Computed values

r2SCAN shifted to the HSE06 gap gives PtS2 [No. 227] a direct absorption coefficient at 589 nm of 0.00 per μm and a limiting efficiency of a 0.5-micrometre-thick solar cell based on the direct absorption spectrum of 17.5 %.

r2SCAN+rVV10 shifted to the HSE06 gap gives Fr2AgSbBr6 [No. 225] a direct absorption coefficient at 589 nm of 0.00 per μm and a limiting efficiency of a 0.5-micrometre-thick solar cell based on the direct absorption spectrum of 4.6 %.

r2SCAN+rVV10 shifted to the HSE06 gap predicts that Sr3BiP [Pm-3m] has a direct absorption coefficient at 589 nm of 26 per μm and a limiting efficiency of a 0.5-micrometre-thick solar cell based on the direct absorption spectrum of 8.5 %.

r2SCAN shifted to the HSE06 gap+SOC predicts that K2Pb2S3 [No. 199] has a direct absorption coefficient at 589 nm of 9.5 per μm and a limiting efficiency of a 0.5-micrometre-thick solar cell based on the direct absorption spectrum of 27.8 %.

r2SCAN shifted to the HSE06 gap predicts that PuNH [No. 216] has a direct absorption coefficient at 589 nm of 30 per μm and a limiting efficiency of a 0.5-micrometre-thick solar cell based on the direct absorption spectrum of 14.6 %.

r2SCAN shifted to the HSE06 gap gives Ra2ZnTeO6 [No. 225] a direct absorption coefficient at 589 nm of 0.00 per μm and a limiting efficiency of a 0.5-micrometre-thick solar cell based on the direct absorption spectrum of 9.9 %.

r2SCAN+rVV10 shifted to the HSE06 gap predicts that spinel Lu2MnSe4 has a direct absorption coefficient at 589 nm of 0.00 per μm and a limiting efficiency of a 0.5-micrometre-thick solar cell based on the direct absorption spectrum of 7.7 %.

r2SCAN+U+rVV10 shifted to the HSE06 gap predicts that Fr2MnCl6 [Fm-3m] has a direct absorption coefficient at 589 nm of 0.00 per μm and a limiting efficiency of a 0.5-micrometre-thick solar cell based on the direct absorption spectrum of 11.2 %.

r2SCAN shifted to the HSE06 gap+SOC predicts that Rb2Pb2O3 [No. 199] has a direct absorption coefficient at 589 nm of 1.5 per μm and a limiting efficiency of a 0.5-micrometre-thick solar cell based on the direct absorption spectrum of 21.0 %.

r2SCAN shifted to the HSE06 gap gives NiGaCr4Se8 [No. 216] a direct absorption coefficient at 589 nm of 20 per μm and a limiting efficiency of a 0.5-micrometre-thick solar cell based on the direct absorption spectrum of 25.8 %.

r2SCAN+U+rVV10 shifted to the HSE06 gap predicts that Cs2HgCoCl6 [No. 225] has a direct absorption coefficient at 589 nm of 0.015 per μm and a limiting efficiency of a 0.5-micrometre-thick solar cell based on the direct absorption spectrum of 3.5 %.

r2SCAN+rVV10 shifted to the HSE06 gap gives Cs2InCmI6 [No. 225] a direct absorption coefficient at 589 nm of 0.00 per μm and a limiting efficiency of a 0.5-micrometre-thick solar cell based on the direct absorption spectrum of 5.9 %.